Simulation summary

formula & symmetry & theory & K$_0$ [GPa] \\
\hline
Al$_2$Ru$_5$Ta$_2$Ti & P4/mmm & SevenNet-0 (machine-learned potential) & 230 \\
Hg$_4$Mg$_2$S$_2$TeSe$_3$ & P1 & PET-OMat-S+D3(BJ) (machine-learned potential) & 48 \\
Ru$_4$Mn$_4$Ti$_4$ZrHf$_3$ & P$\bar{4}$3m & MACE-MPA-0 (machine-learned potential) & 167 \\
AgCu5 & P4/mmm & r²SCAN & 147 \\
Ag$_5$Au$_3$ & I$\bar{4}$m2 & GGA-PBEsol & 139 \\
ordered InP$_{0.625}$As$_{0.375}$ & Cm & GGA-PBEsol & 63 \\
ZnNbF6 & R-3 & PET-MAD-S 1.6 (machine-learned potential) & 26 \\
Nb$_2$ScYO$_8$ & P2 & MACE-MPA-0 (machine-learned potential) & 122 \\
CuCo$_3$ & P$\bar{6}$m2 & GGA-PBEsol & 219 \\
ZnNi$_2$Co & R$\bar{3}$m & MACE-MPA-0 (machine-learned potential) & 174 \\
Pd$_2$NiCo$_2$Si$_{10}$ & Immm & PET-OMat-S (machine-learned potential) & 143 \\
FeLiCl$_4$ & I$\bar{4}$ & GGA-PBEsol & 5 \\